Computed values

crystal  symmetry  case  method  remark  result
RuFe  Cm  -  GGA-PBEsol  doubtful  minimum first-shell distance around Fe 2.481 Å; longest center-to-vertex distance in the Fe coordination polyhedron 2.634 Å
monoclinic FeNbTe4  Pm  -  rev-vdW-DF2  -  minimum first-shell distance around Fe 2.469 Å; longest center-to-vertex distance in the Fe coordination polyhedron 3.066 Å
monoclinic LuFe2O4  C2/m  -  GGA-PBE  -  minimum first-shell distance around Fe 1.950 Å; longest center-to-vertex distance in the Fe coordination polyhedron 2.200 Å
Mn3FeP4  Pm  -  GGA-PBE  -  minimum first-shell distance around Fe 2.234 Å; longest center-to-vertex distance in the Fe coordination polyhedron 2.360 Å
rhombohedral TiFe3O6  R3  +2% biaxial strain in the (0001) plane, other dimensions held  GGA-PBE  doubtful  minimum first-shell distance around Fe 1.968 Å
FeBN2  P-3m1  -  rev-vdW-DF2  doubtful  minimum first-shell distance around Fe 1.725 Å; longest center-to-vertex distance in the Fe coordination polyhedron 1.725 Å
Fe3NiB4  Pm  -  GGA-PBE  -  minimum first-shell distance around Fe 2.115 Å; longest center-to-vertex distance in the Fe coordination polyhedron 2.170 Å
monoclinic FeNiB2  P2_1/m  -  GGA-PBEsol  -  minimum first-shell distance around Fe 2.073 Å; longest center-to-vertex distance in the Fe coordination polyhedron 2.133 Å
MnFe2Ni3  P2/m  -  GGA-PBE  -  minimum first-shell distance around Fe 2.437 Å; longest center-to-vertex distance in the Fe coordination polyhedron 2.624 Å
monoclinic NaFeSn2O6  C2/c  -  r²SCAN  not the ground state  minimum first-shell distance around Fe 2.014 Å; longest center-to-vertex distance in the Fe coordination polyhedron 2.079 Å
monoclinic MnFe3  C2/m  -  GGA-PBE  doubtful  minimum first-shell distance around Fe 2.485 Å; longest center-to-vertex distance in the Fe coordination polyhedron 2.539 Å
monoclinic Mn3Fe3Ga2  C2/m  -  GGA-PBEsol  -  minimum first-shell distance around Fe 2.503 Å; longest center-to-vertex distance in the Fe coordination polyhedron 2.612 Å
monoclinic ScAu2FeO4  C2/m  -  r²SCAN  -  minimum first-shell distance around Fe 2.060 Å; longest center-to-vertex distance in the Fe coordination polyhedron 2.062 Å
Fe2GeSi  P21  -  GGA-PBE  -  minimum first-shell distance around Fe 2.299 Å; longest center-to-vertex distance in the Fe coordination polyhedron 2.846 Å